Within rev-vdW-DF2, the reaction CoCp(CO)2* → Co(cyclo[CCHCHCHCH])(CO)2* + H* on Co(0001) (remark: this method missed its lab check; a lower path, on which other bonds change too, may exist) is found to have a transition-state energy relative to the adsorbed reactant of 0.84 eV and an apparent activation barrier, referenced to the gas-phase reactant of -1.73 eV. Within LAK on r²SCAN geometries, an O atom (bonded to 3 In; 3.16 Å from the defect) at interstitial H (charge -1; as H on metal; nearest metals In at 1.9 Å, In at 2.2 Å, In at 2.5 Å, In at 3.4 Å and In at 3.6 Å) in amorphous mixed oxide of indium, gallium and zinc in the atomic proportions 10:1:1 (remark: such values missed their lab check; a learned potential made the glass; usually not the lowest form at this charge; includes a lasting rearrangement of the glass) is found to have a ¹⁷O quadrupole coupling C_Q (eQV_zz/h) of 4.07 MHz. The reaction O-H* + SiH3Cl → O-SiH3* + HCl on amorphous SiO2 with 4.1 OH per 100 Å² of surface (1.45 nm² cell, gas at 10 Pa) was studied in transition-state theory on r²SCAN+rVV10 (remark: not checked against measurements; one patch of a glass that a learned potential made; the reference surface relaxed to a lower form; the slab has a lower form), where its Arrhenius activation energy for desorption of the gaseous product at 250 °C equals 0.36 eV, its log10(A_des / s⁻¹) for the gaseous product at 250 °C equals 15.2 and its log10 of the rate coefficient for desorption of the gaseous product in s⁻¹ at 250 °C equals 11.7. the gas-phase reaction MgMe2 → MgMe + Me was studied in CCSD(T)//PBE0-D3(BJ) (remark: not checked against measurements), where its bond strength as the dissociation enthalpy at T = 298 K equals 267.7 kJ mol⁻¹. Within HSE, Fe at an interstitial site (Fe_{i}) in zinc indium gallium oxide ZnInGaO4 (#160) (ordered model, charge +3, 5 unpaired electrons) is found to have a minimum iron–oxygen separation r_min of 1.95 angstrom, a radial force constant of the shortest Fe–O pair of 6.1 eV/Å², a d(Fe–O) for the 2nd–3rd nearest O atoms of 1.96 angstrom, a bond-stretching force constant between iron and each of its 2nd to 3rd closest oxygen atoms of 5.6 eV/Å², a 4th shortest Fe–O interatomic distance of 2.22 angstrom and a bond-stretching force constant k between Fe and its 4th closest O atom of -1.1 eV/Å². Within ωB97X-D3(BJ), gaseous GeMe3(tBu)⁺ (doublet, cation of: (tert-butyl)trimethylgermane) is found to have a length of the shortest bond between central Ge and ligand C of 1.926 angstrom, a longest Ge–C distance from the central atom to a ligand of 2.351 angstrom, a narrowest C–Ge–C angle of 102 degrees and a max. bond angle C-Ge-C of 116 degrees. Within HSE06 on r²SCAN geometries (VASP), interstitial K at the intrinsic stacking fault on (111) in Si (Fd-3m) (charge +1, relative to its lowest site in the bulk) (remark: not checked against measurements) is found to have a segregation energy at a site with 6 silicon neighbours, 1.6 Å from the fault centre of -1.559 eV. Within LC-ωPBE-D3(BJ)/SMD//B3LYP-D4, the wet-etch step in which aqueous OH⁻ breaks the Si-H bond of the silicon model cluster SiH(SiH3)2-H (6 further explicit waters, etchant at 1 mol/L, associative path) (remark: this method missed its lab check) is found to have a Δ‡G at 25 °C (greatest increase from the reactants or any preceding local minimum) of 68.9 kJ mol⁻¹ and a base-10 logarithm of the per-bond Eyring rate in s⁻¹ at 25 °C and an etchant concentration of 1 mol L⁻¹ of 0.7.